* dangling bond on an N atom bonded to three Ga, near the HfO2–GaN(0001) interface, 1.2 Å into the GaN from interface 2, the N face, (000-1), of GaN against HfO2, total charge 0, reaction: N• + H2 → N-H + H: HSE06 hybrid DFT (remark: one path at one site in one model; the released atom ends up bonded, not free; the products have a lower arrangement; not checked against measurements) E_FS − E(DB⁰) − E(H2, gas) -1.29 eV